Computed values

Si(001)-(2×1):H at −3.0% in-plane strain, neutral Ga atom on Si's site, 2.22 nm² supercell | r2SCAN+rVV10 | Hirshfeld charge of the Ga atom (in the sixth atomic layer) -0.01 e | Hirshfeld charge of the Ga atom (in the ninth atomic layer) -0.01 e | Hirshfeld charge of the Ga atom (in the top atomic layer, without that site's H) 0.14 e